Simulation summary

Task: estimate the DD-RSH-CAM result for an interstitial Cl atom in rutile titanium dioxide (space group P42/mnm) (remark: this charge state isn't settled).
Answer: nearest-neighbour Cl–O distance, charge state +5 1.47 angstrom and nearest-neighbour Cl–O distance, charge state +3 1.54 angstrom

Task: estimate the r2SCAN with HSE06 band edges result for Ca on Be's site in wurtzite BeO (space group P63mc) (with the pure elements as reservoirs) (remark: not converged with the cell's size; not checked against measurements).
Answer: defect formation energy at mid-gap 3.39 eV and defect charge state q (E_F at midgap) 0.00 e

Q: What does rev-vdW-DF2 give for the band of the Mo-O stretch of O bonded to Cu and Mo (one mode per cell) at the reacting site after the step MoO2Cl2 → MoO2Cl* + Cl* on Cu(100) (clean) (cell area 1.0 nm²) (remark: the product may have lower forms)?
A: The mean length of the bonds involved in the stretch is 1.747 angstrom.

Task: estimate the PBE0-D3(BJ)/SMD//B3LYP-D4 result for the reaction of HF2⁻ with Si(OH)3-C2H5 in water that breaks the Si-C bond (cluster model of an as-made or post-plasma low-k film) (3 added explicit waters, c(etchant) = 1 mol/L, along the associative path) (remark: this method missed its lab check; the change with temperature is unreliable).
Answer: decadic logarithm of the Eyring–Polanyi rate per bond in s⁻¹ at 80 °C with etchant at 1 mol dm⁻³ -12.5

Q: What does HSE06 hybrid DFT give for a Sc–O defect pair (Sc(Si)–O(i)) in 4H-silicon carbide (space group P63mc) (4H polytype, charge 0, spin 1/2, on the quasi-cubic site of Si, about Cs symmetry, nucleus: Sc with 1 O at 2.03 Å and 5 C at 2.08 to 2.77 Å, part of the defect, 2.42 Å from the atom with the most spin) (remark: transition-metal guests' couplings missed their lab check)?
A: The ⁴⁵Sc principal hyperfine coupling constant (smallest in magnitude) is -13.1 MHz, the principal ⁴⁵Sc hyperfine coupling constant (second largest in magnitude) is -25.4 MHz, the largest-magnitude principal value of the ⁴⁵Sc hyperfine tensor is -33.6 MHz and the core-polarisation contribution to A_iso(⁴⁵Sc) is -8.76 MHz.

Task: estimate the r2SCAN on HSE06 geometries result for a Si–vacancy defect pair (Si(As)–V(Ga)) in zinc blende gallium arsenide (charge -1, spin 1/2, about Cs symmetry, nucleus: Ga with 4 As at 2.45 to 2.48 Å, 6.04 Å from the atom with the most spin, mean of 2 alike) (remark: this charge is never the stable one).
Answer: local spin population from Voronoi analysis 0.018 electrons

Q: What does GGA-PBEsol give for the band of the symmetric W-C stretch of C bonded to O, Ru and three W (mixed with the Ru-C stretch of C bonded to O, Ru and three W; one mode per cell) at the reacting site after the step Ru(dmbd)(CO)3 → Ru(dmbd)(CO)2* + CO* (dmbd = 2,3-dimethylbutadiene) on bare W(110) (1.1 nm² cell) (remark: the product may have lower forms)?
A: The mean length of the bonds involved in the stretch is 2.165 angstrom.

Task: estimate the r2SCAN+rVV10 result for bismuth cluster containing 5 atoms, supported on silver(111) (lowest-energy isomer identified, without surface reaction) (remark: this method missed its lab check).
Answer: energy gain per atom on clustering of isolated adatoms (positive if clustering is favorable) 0.45 eV, reaction energy for cluster(N) → cluster(N−1) + isolated adatom, all adsorbed 0.41 eV, E_b/n relative to isolated gas-phase atoms (positive = bound) 2.88 eV and ΔE of fission into supported clusters of size 3 and 2 0.50 eV

Q: What does r2SCAN meta-GGA give for a N substitutional on O in polar orthorhombic hafnium oxide (space group Pca21) (4-fold Hf-coordinated O site, mean distance 2.18 Å, total magnetic moment 0 μB for q = +5 and 1 μB for q = +4, metastable configuration for q = +4) (remark: it has rearranged away from the named sites; one charge is never the lowest (negative U); an unsure charge correction; the carrier changes its orbital on the way; one vibration describes it poorly; a lower structure may be missing; such barriers missed their lab check, and real ones can be far lower)?
A: The height of the crossing point above the initial-state minimum in the configuration coordinate diagram, hole capture at q = +4 is 0.97 eV.

Task: estimate the RPBE on r2SCAN geometries result for Sc diffusion via vacancies in tungsten carbide (space group P-6m2) (replacing tungsten, with a tungsten-site vacancy as its partner) (remark: the same calculation in r2SCAN missed its lab check; may not be converged with the cell's size).
Answer: E_a for diffusion at constant c_v 3.05 eV

Task: estimate the DFT-LDA result for Mg-Ti co-doped h-BN-like GaN (16.7% Mg, 16.7% Ti of cation sites), constrained to be planar (in-plane lattice fixed to that of wurtzite (0001) at 0% biaxial strain, one Ga32Mg8Ti8N48 special quasirandom structure) (remark: the same calculation in HSE06 missed its lab check).
Answer: theoretical energy gap (counting any defect levels) 1.03 eV

Q: What does r2SCAN+rVV10 give for a rearranged form of bare β-Si3N4(0001), after adsorbing 5.3 Cl per nm² (1.50 nm² cell) (remark: a rebuilt layer, which a real surface needn't reach; from a provisional projection)?
A: The back-bond strength as mean ICOHP before modification, Si–N bonds that stay intact at surface Si bonding to 1 added Cl is -8.51 eV and the ⟨ICOHP⟩ of intact Si–N backbonds, after modification, surface Si with 1 added Cl is -7.84 eV.

Q: What does ωB97X-D3(BJ) give for the exchange reaction RhF6(g) + SiH2I2(g) → RhF5I(g) + SiH2FI(g)?
A: The r(Rh–F) of the reacting bond in the first reactant is 1.81 angstrom, the Mayer bond index for the Rh-F bond that reacts in the first reactant is 0.90, the Hirshfeld charge of Rh in the first reactant is 1.05 e, the length of the reacting Si–I bond in the second reactant is 2.41 angstrom, the Si–I Mayer bond order in the second reactant (reacting bond) is 1.18 and the charge on the silicon centre in the second reactant by Hirshfeld partitioning is 0.24 e.

Q: What does HSE06 hybrid DFT give for a near-interfacial germanium vacancy in a SiO2/Si0.75Ge0.25 heterostructure ((110) orientation, Si0.75Ge0.25 strained to match Si) (2.9 Å deep on the Si0.75Ge0.25 side of interface 1, site with 1 Ge and 3 Si bonds, E_F = E_VBM(Si0.75Ge0.25), μ from Ge) (remark: one site in one model; not converged with the cell's size; not checked against measurements)?
A: The defect formation energy in charge state 0 is 3.54 eV.

Q: What does LAK on r2SCAN geometries give for an O atom (bonded to 1 Ga and 3 Zn; to 1 Ga and 2 Zn without the defect; 3.79 Å from the defect) at an O vacancy (charge 0; the missing O was bonded to 2 Ga and 1 Zn; nearest metals Ga at 1.7 Å, Zn at 1.9 Å, Ga at 2.9 Å, Ga at 3.0 Å and Ga at 3.6 Å) in gallium zinc oxide (amorphous, 1 Ga per 1 Zn) (remark: such values missed their lab check; a learned potential made the glass; includes a lasting rearrangement of the glass)?
A: The C_Q (e²qQ/h) of ¹⁷O is 2.44 MHz.

Q: What does ωB97M(2) with measured sublimation enthalpies give for the reaction MoOF4(g) + 5/3 CH3CH(CH3)OH(g) → Mo(s) + 3/2 CH3C(CH3)O(g) + 1/2 CO2(g) + 1/6 H2O(g) + 4 HF(g) (remark: the same calculation in ωB97M-V missed its lab check)?
A: The ΔH(298 K) of reaction is 1.61 eV.

Q: What does RPBE on rescaled r2SCAN geometries give for N trapped at a vacancy of W in WSi2 (space group I4/mmm) (N next to 4 Si, including the vacancy's formation, N taken from N2 gas, removed W referred to the pure element) (remark: not checked against measurements; vacancy energies converge slowly with the cell's size in this crystal)?
A: The E_sol (no ZPE) is 3.88 eV and the zero-point-corrected dissolution energy (zero-point term from r²SCAN) is 3.91 eV.

Task: estimate the RPBE//rev-vdW-DF2 result for the reaction SiH2Cl2* → SiHCl2* + H* on Si-terminated NbSi2(10-12) precovered with 13.7 Si per nm² (1.53 nm² cell) (remark: the layer has a lower arrangement that the search missed; the surface itself rearranges).
Answer: transition-state energy relative to the gas-phase reactant 0.99 eV

Q: What does r2SCAN on HSE06 geometries give for a Mn substitutional on Al in wurtzite aluminum nitride (charge +1, spin 3/2, about Cs symmetry, nucleus: Mn with 4 N at 1.87 to 1.90 Å, part of the defect and with the most spin) (remark: not checked against measurements)?
A: The ⁵⁵Mn quadrupole coupling constant C_Q is 68.9 MHz.

Task: estimate the DFT-LDA result for a CuInP2S6-type monolayer of CuGaP2Se6 (nonpolar reference, at the polar phase's lattice) (remark: not checked against measurements).
Answer: ΔE relative to the polar state 5.26 meV per 10-atom cell

Task: estimate the PBEsol ΔSCF on HSE06 geometries result for a Ga atom (bonded to 3 N at 2.01 to 2.03 Å; 0.0 Å from the defect's centre; 0.5 Å into the Al0.25Ga0.75N from the interface at the metal face (0001) of Al0.25Ga0.75N) at a Ga dangling bond (backed by three N) (charge 0; spin moment 1 μB; 0.5 Å into the Al0.25Ga0.75N from the interface at the metal face (0001) of Al0.25Ga0.75N) in a stack of SiO2 on the polar faces of Al0.25Ga0.75N (remark: atoms' shifts narrowly missed their lab check; one small model of the interface).
Answer: initial-state contribution to the Ga 2p core-level shift relative to the same atom without the defect 0.27 eV and final-state term of ΔE_B(Ga 2p) relative to the same atom in the defect-free model -0.18 eV

Task: estimate the RPBE//rev-vdW-DF2 result for Si3H8(a) → SiH3SiHSiH3(a) + H(a) on Si-terminated Mo3Si(110) predosed to a coverage of 5.9 I atoms/nm² (surface cell area 1.35 nm²) (remark: not checked against measurements; it may split as it lands; an adsorbate has partly split).
Answer: ΔE_rxn (species adsorbed separately) 1.89 eV

Task: estimate the HSE06+rVV10 on r2SCAN+rVV10 geometries result for one Ga atom on free-standing monolayer 1H-MoS2 with three empty S columns about one ring (remark: not checked against measurements; leaving the opening costs more).
Answer: activation energy for penetration of the sheet from the site where it lands 0.71 eV and through-sheet diffusion barrier from the deepest site 0.91 eV

Task: estimate the r2SCAN-D4/SMD//B3LYP-D4 result for Sn–O bond scission in aqueous Sn(OH)3-OSn(OH)3, a molecular model of SnO2, by H2O with the aid of NH3 (hydrolysis in 1 M etchant with 3 extra explicit solvent waters) (remark: this method missed its lab check; includes the metal's uptake of water; the metal may hold too few waters; forms with a further bridge, which can be much lower, were left out).
Answer: complexation free energy at 25 °C (reactant complex minus separated reactants) -142.8 kJ mol⁻¹, Gibbs free energy of activation for Sn–O bond cleavage at 25 °C relative to the separated reactants -94.7 kJ mol⁻¹ and Gibbs free energy change from the separated reactants to the product complex at 25 °C -99.5 kJ mol⁻¹

Task: estimate the r2SCAN meta-GGA result for Pt diffusion via vacancies in zirconium disilicide (space group Cmcm) (Si-site substitution with a V_Si partner, c < a < b setting) (remark: this method missed its lab check).
Answer: E_a for diffusion at constant c_v 1.94 eV

Q: What does PBEsol on r2SCAN+rVV10 geometries give for a superlattice of alternating (111) layers of perovskite CaTiO3 and CaZrO3 ((m, n) = (3, 1) cation planes, stress σ = 0, SG P21/c, pc axes a ≤ b ≤ c) (remark: not checked against measurements)?
A: The mean Born effective charge Z*_aa of Zr is 6.43 e, the average Born effective charge of Zr along the b axis is 6.46 e, the average c-axis Born charge of zirconium is 6.46 e, the mean Born effective charge Z*_aa of O is -3.02 e, the average Born effective charge of O along the b axis is -3.02 e and the average c-axis Born charge of oxygen is -3.02 e.

Task: estimate the ωB97M-V/C-PCM//B3LYP-D4 result for the aqueous Si-Si cleavage reaction between HF and the SiH(SiH3)2-SiH3 cluster model of silicon (4 added explicit waters, c(etchant) = 1 mol/L, along the associative path) (remark: this method missed its lab check; the change with temperature is unreliable).
Answer: decadic logarithm of the Eyring–Polanyi rate per bond in s⁻¹ at 80 °C with etchant at 1 mol dm⁻³ -7.5

Task: estimate the optB88-vdW//rev-vdW-DF2 result for the reaction ScCp2Cl* → ScCpCl* + (Cp)* on Al/Sc-terminated Al3Sc(111) precovered with 6.9 CH3 per nm² (2.03 nm² cell) (remark: the same calculation in rev-vdW-DF2 missed its lab check on clean surfaces' barriers; the barrier may be far too high, as the path may not begin at the reactant's lowest pose; DFT didn't follow the whole path).
Answer: transition-state energy relative to the adsorbed reactant 1.76 eV and transition-state energy relative to the gas-phase reactant 0.76 eV

Q: What does HSE06 ΔSCF on r2SCAN geometries give for an O atom (neighbours In at 2.10 Å (which has 6 O), In at 2.13 Å (6 O), In at 2.18 Å (5 O), In at 2.39 Å (4 O); 3.07 Å from the defect) at an O vacancy (charge 0; the missing O was bonded to 4 In; nearest metals In at 1.9 Å, In at 2.2 Å, In at 2.3 Å, In at 2.7 Å and In at 3.9 Å) in amorphous 4:1:1 indium-gallium-zinc oxide (remark: not checked against measurements; a learned potential made the glass)?
A: The O 1s core-level shift (CLS) from the mean O binding energy in the pristine film is -0.51 eV.

Task: estimate the PBEsol with a finer k-mesh on r2SCAN+rVV10 geometries result for a ferroelectric o-phase (Pca21) Hf0.5Zr0.5O2 (111) layer between two grounded Ru (0001) contacts (6 cation planes thick, ordered alloy, hcp Ru strained to fit the film, abrupt single-domain model, polarization counted from cubic fluorite, with Zn in place of all the outermost cations and 1 O removed for each outermost cation at its top interface, at the top electrode) (remark: the same calculation in r2SCAN+rVV10 missed its lab check; includes any change in the interface's bonding).
Answer: electron barrier with polarization pointing away from the electrode minus that with it pointing toward the electrode 0.30 eV

Q: What does r2SCAN meta-GGA give for an O atom (bonded to 2 Ga and 1 Zn; 3.44 Å from the defect) at interstitial H (charge -1; as H on metal; nearest metals Zn at 1.7 Å, Zn at 1.7 Å, Ga at 2.9 Å, Zn at 3.1 Å and Ga at 3.4 Å) in amorphous In-Ga-Zn oxide (In:Ga:Zn = 1:3:6) (remark: not checked against measurements; a learned potential made the glass; usually not the lowest form at this charge; without the cell's charged background, about 0.2 eV higher per unit of positive charge; with the core hole its sign may differ)?
A: The ΔE_B(O 1s, initial state) with respect to the pristine-film O average is 0.46 eV and the O 1s BE shift (initial state only, same atom, defective minus pristine) is -0.08 eV.

Task: estimate the r2SCAN meta-GGA result for Cr migration by the vacancy mechanism in RuTi (space group Pm-3m) (on Ru's site, paired with a vacancy of Ru).
Answer: QTAIM (Bader) net atomic charge of Cr at the saddle point -0.49 e, Cr magnetic moment at the saddle point 0 Bohr magnetons, V_rel (saddle point) -0.1 Å3, d_min(Cr-Ti) at the TS 2.47 angstrom and d_min(Cr-Ru) at the TS 3.06 angstrom